First-principles data

PBEsol run on Al7P4As3 (R3, no. 146) finished: CBM effective mass = 0.31 m0
r²SCAN run on Rb2K3NaO2Te (Pmm2, no. 25) finished: CBM effective mass = 0.46 m0